r2SCAN+SOC run on Nb2V2C3N [R-3m] finished: formation enthalpy = -0.7 eV per atom
TM run on LaTaSbO6 [P312] finished: formation enthalpy = -2.6 eV per atom
SevenNet-l3i5 (machine-learned potential) run on CaPbSn₂O₆ [Fm-3m] finished: formation enthalpy = -1.7 eV per atom
DFT (PBEsol) run on Sc₄RuPd₂Zn [R-3m] finished: formation enthalpy = -0.7 eV per atom
DFT (r2SCAN) run on Au₃PSe₄ [I-42m] finished: formation enthalpy = 0.1 eV per atom
DFT (PBEsol) run on MgCd₃Se₃Te [Amm2] finished: formation enthalpy = -0.7 eV per atom
PET-OMat-S (machine-learned potential) run on La2PdPtAl2N2 [P21/m] finished: formation enthalpy = -1.2 eV per atom
MACE-MPA-0 (machine-learned potential) run on Ni₃CuAl₂ [P3m1] finished: formation enthalpy = -0.2 eV per atom